Computed values

Crystal & Case & Theory & Remark & Minimum E_form over sites (q = -1, hydroxyl next to 2 trapped electrons) [eV] \\
\hline
interstitial H in amorphous InGaZnO4 of low density (5.53 g/cm³) & 168-atom sample no. 6, Fermi level at the conduction band minimum, against ½H2 & HISS & a learned potential made the glass; not checked against measurements; includes a lasting rearrangement of the glass & -0.28 \\